* Al2O3 on gallium-terminated (001) GaAs, O atom (bonded to 2 Ga at 1.82 to 1.97 Å and 1 Al at 1.84 Å; 1.8 Å from the defect's centre; 0.3 Å into the amorphous Al2O3 from the interface) at a Ga dangling bond (backed by two As and one O) (charge +1; 0.9 Å into the GaAs from the interface) in a stack: r²SCAN ΔSCF on HSE06 geometries (remark: atoms' shifts narrowly missed their lab check; one small model of the interface) O 1s core-level shift with respect to the mean binding energy in the interior of a-Al2O3 without the defect -0.45 eV
* HfO2/nitrided SiO2 on Si(001), added F atom (bonded to 1 Si at 1.59 Å; 0.8 Å into the amorphous SiO2 from the Si/SiO2 interface at the channel's upper face) at a Si dangling bond (backed by two Si and one O) with added F (charge 0; 0.2 Å into the amorphous SiO2 from the Si/SiO2 interface at the channel's upper face) in a stack: PBEsol ΔSCF on HSE06 geometries (remark: atoms' shifts narrowly missed their lab check; one small model of the interface) F 1s peak position in binding energy (zero at the Si VBM, one-point experimental calibration) 685.57 eV
* 4H-carborundum (space group P6_3mc, No. 186), substitutional F impurity at the C site paired with a substitutional Mg impurity at the Si site, 4H polytype, charge -1, Cs symmetry, atom: the defect's F, with 1 Si and 1 Mg as neighbours: r2SCAN highest single-atom vibrational wavenumber with all other atoms frozen 658 1/cm, ν̃_E (intermediate-stiffness axis, all other atoms fixed) 298 1/cm, Einstein wavenumber along the softest principal axis (all other atoms fixed) 226 1/cm
* amorphous In-Ga-Zn oxide (In:Ga:Zn = 2:1:2), O atom (bonded to 2 In and 1 Ga; 2.74 Å from the defect) at an O vacancy holding two H (charge 0; as two H on metals; the missing O was bonded to 3 In and 1 Zn; nearest metals In at 2.0 Å, Zn at 2.1 Å, In at 2.2 Å, In at 2.3 Å and Zn at 3.6 Å): r2SCAN (remark: such values missed their lab check; a learned potential made the glass) ¹⁷O NMR quadrupolar coupling parameter C_Q 3.43 MHz, EFG asymmetry parameter η 0.66
* amorphous In-Ga oxide (In:Ga = 2:1), O atom (bonded to 1 In and 2 Ga; 3.13 Å from the defect) at an O vacancy (charge 0; the missing O was bonded to 2 In and 1 Ga; nearest metals In at 1.9 Å, In at 2.1 Å, Ga at 2.2 Å, In at 3.6 Å and In at 3.6 Å): r2SCAN (remark: not checked against measurements; a learned potential made the glass; it may ionize in a larger cell; with the core hole its sign may differ) initial-state O 1s binding energy relative to the average for oxygen in the defect-free film 0.57 eV, initial-state O 1s core-level shift (CLS) from the same atom's binding energy in the pristine structure 0.14 eV
* amorphous In-Ga-Zn oxide (In:Ga:Zn = 3:1:1), O atom (bonded to 3 In and 1 Ga at 1.84 to 2.48 Å), defect-free, quenched sample 5: r²SCAN with semicore states (remark: such values missed their lab check; a learned potential made the glass) ¹⁷O NMR quadrupolar coupling parameter C_Q 3.30 MHz
* 2H-MoS2:Zr (P63/mmc, [Zr] = 7.7×10²⁰ cm⁻³, 4.17% of Mo sites), ordered uncharged dopants in a bulk layered crystal, r2SCAN+rVV10-optimized lattice of the undoped material, spin-orbit effects ignored: HSE06 on r²SCAN+rVV10 geometries (remark: not checked against measurements) doping-induced shift of the lowest level of the split conduction band edge -0.041 eV, spectral weight of the lowest sublevel of the split CBM 23 %, change in energy on doping of the second-lowest level arising from the conduction band edge splitting 0.036 eV, unfolded spectral weight of the second-lowest component of the split conduction band minimum 37 %, change in energy on doping of the third-lowest component of the split conduction band edge 0.095 eV, percentage spectral weight of the third-lowest split CBM level 34 %
* 5-coordinate surface site on α-AlF3(01-12), ligand transfer F* + Si(CH3)3(NMe2) → NMe2* + SiF(CH3)3, which hands NMe2 to a top Al atom (originally bonded to 5 F), cell area 1.92 nm²: r²SCAN+rVV10 (remark: not checked against measurements; the product has a lower form) energy of reaction between the separated reactants and the separated products 1.04 eV, desorption energy of the volatile product 1.69 eV
* Si0.5Ge0.5(100) with OH and H coadsorbed at the Si and Ge sites, respectively, of every dimer, on alternate sides of the row, Si atom (in H2ISi; bonded to 2 H and I, and to Ge of the surface) of reacted SiH2I2 (split into H2ISi (on Ge) and I (on Si)), surface coverage 0.82 nm⁻²: PBEsol ΔSCF on r²SCAN+rVV10 geometries (remark: not checked against measurements; one random arrangement of the alloy; other products may be lower) Si 2p3/2 binding energy minus that of Si coordinated by 2 H and 2 I in gas-phase SiH2I2 -2.78 eV
* bixbyite In2O3 (space group Ia-3), Ga on In's site next to N on O's site, charge 0, spin 1/2, on the In site with 6 O at a mean 2.19 Å, about C1 symmetry, nucleus: In with 5 O at 2.15 to 2.23 Å and 1 N at 2.18 Å, 2.18 Å from the atom with the most spin: HSE06 (remark: the sign means little, as η is near 1) NQCC of ¹¹⁵In 137 MHz, EFG asymmetry parameter η 0.97
* cubic scandium(III) oxide (space group Ia-3, No. 206), substitutional Si impurity at the O site: G0W0 from r²SCAN + r²SCAN relaxation energies (remark: an unsure finite-size correction; the host's gap may be too narrow; not converged with the cell's size; not checked against measurements) trap level Et − Ev (6+/4+) 2.71 eV
* non-crystalline In–Ga–Zn oxide with [In]:[Ga]:[Zn] = 1:1:2, O atom (bonded to 1 In and 2 Ga; 3.49 Å from the defect) at two interstitial H from a split H2 (charge 0; as one H on metal and a hydroxyl; the metals nearest to either H are Zn at 1.6 Å, Zn at 2.5 Å, In at 2.6 Å, In at 2.6 Å and In at 2.8 Å): r2SCAN (remark: not checked against measurements; a learned potential made the glass; with the core hole its sign may differ) initial-state O 1s binding energy relative to the average for oxygen in the defect-free film 0.65 eV, initial-state O 1s core-level shift (CLS) from the same atom's binding energy in the pristine structure 0.25 eV
* bilayer of GaSe-type Ga2SSe (S-Ga-Ga-Se from the bottom) on HfS2 in AbC CbbC stacking, registry given bottom first, anions in caps, strained to a shared lattice constant a: HSE06-D3(BJ) on r²SCAN+rVV10 geometries (remark: not checked against measurements; sensitive to the layer spacing, which this method didn't relax) energy relative to AbC AccA stacking 99.92 meV per unit cell
* gaseous GeH(OH), name: hydrido(hydroxo)germanium: binary-encounter-Bethe (BEB) theory on G0W0 levels//ωB97X-D3(BJ) (remark: not checked against measurements) electron-impact ionisation rate coefficient for Maxwellian electrons at kT = 2 eV 2.6e-16 m³/s, electron-impact ionisation rate coefficient for Maxwellian electrons at kT = 3 eV 1.8e-15 m³/s, electron-impact ionisation rate coefficient for Maxwellian electrons at kT = 5 eV 1e-14 m³/s, electron-impact ionisation rate coefficient for Maxwellian electrons at kT = 10 eV 4.8e-14 m³/s
* H loss from CH4* to give CH3* and H* on the Si-terminated (10-12) facet of NbSi2 already carrying 3.9 Cl adatoms per nm², A = 1.53 nm²: harmonic transition-state theory on r²SCAN+rVV10//rev-vdW-DF2 (remark: the same calculation in rev-vdW-DF2 missed its lab check on clean surfaces' barriers) lg(k_fwd/s⁻¹) at 200 °C -4.9, lg(k_fwd/s⁻¹) at 300 °C -2.4, lg(k_fwd/s⁻¹) at 400 °C -0.6, lg(k_rev/s⁻¹) at 300 °C, site-normalised, unit coverages -2.0, common logarithm of the reaction probability per surface collision from the gas phase at 300 °C, layer blocking not included -13.7
* interstitial H in amorphous In-W-O with an In/W atomic ratio of 5/1, 165-atom supercell, sample 4, EF at the CBM, referenced to ½H2: DD-PBE0 (remark: a learned potential made the glass; the activation energy is too high, to judge by measurements on In-Ga-Zn oxides) formation plus migration energy for long-range diffusion, from the lowest-energy site, charge state +1 0.70 eV